Calculated properties

Task: estimate the r2SCAN result for Ga4 Pt1 Ru2 [#139].
Answer: volume per atom 15 Å³/atom

Q: What does r2SCAN give for Rh2 Sb1 [#62]?
A: The bare plasma frequency ω$_{pl}$ is 2.45 eV, the root-mean-square Fermi velocity is 2.49 ×10⁵ m/s, the ρ·λ is 21.7 ×10⁻¹⁶ Ω m², the plasma frequency along the direction where it is lowest is 2.12 eV, the maximum plasma energy ħω_p is 2.74 eV and the best-axis ρλ is 18.0 ×10⁻¹⁶ Ω m².

Task: estimate the r2SCAN+rVV10 shifted to the HSE06 gap result for C13H12Cl2N4OPb [P-1].
Answer: photon energy at which the direct absorption coefficient reaches 1 μm⁻¹ 3.16 eV, calculated energy difference ΔE (absorption onset minus band gap) 0.00 eV, photon energy at which the direct absorption coefficient reaches 10 μm⁻¹ 3.67 eV, direct absorption coefficient at 589 nm 0.00 per μm and η$_{max}$ of an ideal 0.5 μm thick solar cell (direct transitions only) 3.1 %

Q: What does r2SCAN+U give for B1 Ca1 H3 Ni1 O10 P2 [#15]?
A: The largest local spin moment inside an integration sphere is 1.74 Bohr magnetons, the splitting between spin-up and spin-down bands averaged over the top 1 eV of filled states is 0.022 eV, the average spin splitting within 1 eV above the conduction band minimum is 0.006 eV and the total energy of the lowest non-AM ordering minus that of the lowest AM ordering is 0.0 meV per magnetic atom.